Computed values

Calculations on a Zn atom (bonded to 3 O; to 4 O without the defect; 3.73 Å from the defect) at interstitial H (charge -1; as a hydroxyl; nearest metals In at 2.4 Å, In at 2.7 Å, In at 2.7 Å, In at 2.8 Å and Zn at 2.8 Å) in amorphous In-Zn oxide (In:Zn = 2:1) with DFT (r2SCAN) (remark: not checked against measurements; a learned potential made the glass; the structure isn't a minimum in HSE06; it may ionize in a larger cell; metals trap two of the electrons, and in HSE06 such forms are almost never as stable as charge +1; without the cell's charged background, about 0.2 eV higher per unit of positive charge; with the core hole its sign may differ) yield a Zn 1s binding energy shift in the initial-state approximation, relative to the Zn mean in the pristine film of 0.63 eV and an initial-state contribution to the Zn 1s binding energy shift, referenced to the same atom with no defect present of 0.83 eV.